First-principles data

When a Zn atom (bonded to 4 O; 3.10 Å from the defect) at an O vacancy (charge +2; the missing O was bonded to 2 Ga and 1 Zn; nearest metals Ga at 2.3 Å, Ga at 2.5 Å, Ga at 2.6 Å, Zn at 3.1 Å and Ga at 3.4 Å) in amorphous Ga-Zn oxide (Ga:Zn = 2:1) is calculated with HSE06 on r2SCAN geometries (remark: such values missed their lab check; a learned potential made the glass), the ⁶⁷Zn quadrupolar coupling constant C_Q is 20.9 MHz.